Within r²SCAN, RbCu2Br3 (space group Cmcm) is found to have a density of 4.39 g/cm³ and a cohesive energy of 3.00 eV atom⁻¹.